Simulation summary

The (11-20) surface of Cr2AlC (R3m) (8.4 Å film) was studied in DFT (PBEsol), where its average nearest-neighbour interatomic distance equals 2.070 Å, its height difference between the highest and lowest nuclei in the film equals 7.128 Å and its shortest interatomic distance equals 1.868 Å.
Ba2Pt2Al (10-10) (R-3m, no. 166) (6.3 Å film) was studied in DFT (PBEsol), where its average nearest-neighbour interatomic distance equals 2.695 Å, its height difference between the highest and lowest nuclei in the film equals 7.069 Å and its shortest interatomic distance equals 2.425 Å.
Pd2AuZn (110) (Fm-3m, no. 225) (11.0 Å film) was studied in DFT (r2SCAN), where its average nearest-neighbour interatomic distance equals 2.654 Å, its height difference between the highest and lowest nuclei in the film equals 9.208 Å and its shortest interatomic distance equals 2.617 Å.
Within hybrid DFT (HSE06), the (010) surface of Al2Si2O7 (P21/c) (9.3 Å film) is found to have an average nearest-neighbour interatomic distance of 1.659 Å, a height difference between the highest and lowest nuclei in the film of 8.462 Å and a shortest interatomic distance of 1.568 Å.
Within DFT (r2SCAN), Pt2NiCu3 (110) (C2/m, no. 12) (10.1 Å film) is found to have an average nearest-neighbour interatomic distance of 2.488 Å, a height difference between the highest and lowest nuclei in the film of 9.073 Å and a shortest interatomic distance of 2.397 Å.
Within DFT (r2SCAN), NaLiCuF6 (11-20) (P312, no. 149) (5.0 Å film) is found to have an average nearest-neighbour interatomic distance of 1.851 Å, a height difference between the highest and lowest nuclei in the film of 4.117 Å and a shortest interatomic distance of 1.737 Å.
Within DFT (r2SCAN), AuAg4In (100) (C2/m, no. 12) (4.3 Å film) is found to have an average nearest-neighbour interatomic distance of 2.809 Å, a height difference between the highest and lowest nuclei in the film of 2.767 Å and a shortest interatomic distance of 2.767 Å.
Within DFT (r2SCAN), Sc3Pd2Cu (10-10) (P-3m1, no. 164) (11.9 Å film) is found to have an average nearest-neighbour interatomic distance of 2.718 Å, a height difference between the highest and lowest nuclei in the film of 10.59 Å and a shortest interatomic distance of 2.606 Å.
Within hybrid DFT (HSE06), Lu2ZrO5 (001) (Cmcm, no. 63) (10.7 Å film) is found to have an average nearest-neighbour interatomic distance of 2.069 Å, a height difference between the highest and lowest nuclei in the film of 8.953 Å and a shortest interatomic distance of 1.946 Å.
Hf2ZrCo3 (110) (P4/mmm, no. 123) (4.4 Å film) was studied in DFT (PBEsol), where its average nearest-neighbour interatomic distance equals 2.474 Å, its height difference between the highest and lowest nuclei in the film equals 2.324 Å and its shortest interatomic distance equals 2.466 Å.
ScAuAg (110) (P4/mmm, no. 123) (7.4 Å film) was studied in DFT (r2SCAN), where its average nearest-neighbour interatomic distance equals 2.850 Å, its height difference between the highest and lowest nuclei in the film equals 5.129 Å and its shortest interatomic distance equals 2.817 Å.
Within DFT (r2SCAN), ordered HfTa0.5Nb0.5Ge (001) (Immm, no. 71) (7.3 Å film) is found to have an average nearest-neighbour interatomic distance of 2.730 Å, a height difference between the highest and lowest nuclei in the film of 4.669 Å and a shortest interatomic distance of 2.724 Å.
TaIr (110) (P4/mmm, no. 123) (8.1 Å film) was studied in DFT (r2SCAN), where its average nearest-neighbour interatomic distance equals 2.754 Å, its height difference between the highest and lowest nuclei in the film equals 6.214 Å and its shortest interatomic distance equals 2.710 Å.
IrCo2 (11-20) (P-6m2, no. 187) (7.8 Å film) was studied in DFT (PBEsol) (remark: not the ground state), where its average nearest-neighbour interatomic distance equals 2.425 Å, its height difference between the highest and lowest nuclei in the film equals 6.525 Å and its shortest interatomic distance equals 2.340 Å.
Within DFT (PBEsol), Ge3Si2C (11-20) (P3m1, no. 156) (3.7 Å film) is found to have an average nearest-neighbour interatomic distance of 2.099 Å, a height difference between the highest and lowest nuclei in the film of 2.950 Å and a shortest interatomic distance of 1.866 Å.
MgIn2Ga (110) (I-4m2, no. 119) (6.6 Å film) was studied in DFT (r2SCAN), where its average nearest-neighbour interatomic distance equals 2.981 Å, its height difference between the highest and lowest nuclei in the film equals 5.249 Å and its shortest interatomic distance equals 2.871 Å.
YAgSn (10-10) (P63mc, no. 186) (16.2 Å film) was studied in DFT (r2SCAN), where its average nearest-neighbour interatomic distance equals 2.888 Å, its height difference between the highest and lowest nuclei in the film equals 15.03 Å and its shortest interatomic distance equals 2.787 Å.
Within DFT (r2SCAN), the (11-20) surface of Be6NiZn (R-3m) (9.2 Å film) is found to have an average nearest-neighbour interatomic distance of 2.195 Å, a height difference between the highest and lowest nuclei in the film of 8.257 Å and a shortest interatomic distance of 2.153 Å.
A (001) thin film of Ru2Co3 (about 13 Å thick ({110} on the underlying cubic axes), with Cu for the outermost Ru) was studied in DFT (PBEsol), where its average nearest-neighbour interatomic distance equals 2.381 Å, its vertical distance between the top and bottom atoms equals 11.06 Å and its nearest-neighbour distance from a substitution site to the rest of the slab equals 2.388 Å.
In2GaP2Sb (100) (I-4m2, no. 119) (10.5 Å film) was studied in DFT (r2SCAN), where its average nearest-neighbour interatomic distance equals 2.507 Å, its height difference between the highest and lowest nuclei in the film equals 9.497 Å and its shortest interatomic distance equals 2.337 Å.
Within DFT (PBEsol), the (11-20) surface of DyAgPb (P63mc) (4.8 Å film) is found to have an average nearest-neighbour interatomic distance of 2.961 Å, a height difference between the highest and lowest nuclei in the film of 2.872 Å and a shortest interatomic distance of 2.918 Å.
V3Mo3Sb2 (10-10) (R32, no. 155) (6.1 Å film) was studied in DFT (r2SCAN), where its average nearest-neighbour interatomic distance equals 2.438 Å, its height difference between the highest and lowest nuclei in the film equals 4.787 Å and its shortest interatomic distance equals 2.268 Å.
Cr4AlTe8 (001) (F-43m, no. 216) (5.5 Å film) was studied in DFT (r2SCAN), where its average nearest-neighbour interatomic distance equals 2.640 Å, its height difference between the highest and lowest nuclei in the film equals 3.094 Å and its shortest interatomic distance equals 2.618 Å.
Within DFT (r2SCAN), the (11-20) surface of KPF6 (R-3) (14.6 Å film) is found to have an average nearest-neighbour interatomic distance of 1.765 Å, a height difference between the highest and lowest nuclei in the film of 13.24 Å and a shortest interatomic distance of 1.600 Å.
RhCo3 (311) (Pm-3m, no. 221) (6.5 Å film) was studied in DFT (PBEsol), where its average nearest-neighbour interatomic distance equals 2.392 Å, its height difference between the highest and lowest nuclei in the film equals 5.204 Å and its shortest interatomic distance equals 2.314 Å.
Within DFT (r2SCAN), ordered ScTe0.5Se0.5 (10-10) (R-3m, no. 166) (11.4 Å film) is found to have an average nearest-neighbour interatomic distance of 2.707 Å, a height difference between the highest and lowest nuclei in the film of 12.19 Å and a shortest interatomic distance of 2.595 Å.
Within DFT (PBEsol), WFe3 (111) (Pm-3m, no. 221) (6.2 Å film) is found to have an average nearest-neighbour interatomic distance of 2.497 Å, a height difference between the highest and lowest nuclei in the film of 4.093 Å and a shortest interatomic distance of 2.473 Å.
ordered Bi2Se0.5Te2.5 (010) (C2/m, no. 12) (6.5 Å film) was studied in DFT (PBEsol), where its average nearest-neighbour interatomic distance equals 2.895 Å, its height difference between the highest and lowest nuclei in the film equals 6.282 Å and its shortest interatomic distance equals 2.795 Å.
BaLa2Pt (11-20) (R-3m, no. 166) (10.6 Å film) was studied in DFT (r2SCAN), where its average nearest-neighbour interatomic distance equals 3.219 Å, its height difference between the highest and lowest nuclei in the film equals 9.374 Å and its shortest interatomic distance equals 2.812 Å.
Fe2Ni (001) (Pnma, no. 62) (11.3 Å film) was studied in DFT (r2SCAN), where its average nearest-neighbour interatomic distance equals 2.443 Å, its height difference between the highest and lowest nuclei in the film equals 10.24 Å and its shortest interatomic distance equals 2.377 Å.
IrPd3 (100) (I4/mmm, no. 139) (7.8 Å film) was studied in DFT (r2SCAN), where its average nearest-neighbour interatomic distance equals 2.651 Å, its height difference between the highest and lowest nuclei in the film equals 5.872 Å and its shortest interatomic distance equals 2.602 Å.
The (11-20) surface of BaCaNi4Ge2 (P-6m2) (10.2 Å film) was studied in DFT (r2SCAN), where its average nearest-neighbour interatomic distance equals 2.494 Å, its height difference between the highest and lowest nuclei in the film equals 9.576 Å and its shortest interatomic distance equals 2.310 Å.